DFT results

| Crystal | Space group | Theory | Formation energy from the elements [eV atom⁻¹] |
|---|---|---|---|
| ZnIn₃BiTe₄ | #1 | PET-OMat-S+D3(BJ) (machine-learned potential) | -0.22 |
| SnCdSe₂ | #115 | r2SCAN meta-GGA | -0.42 |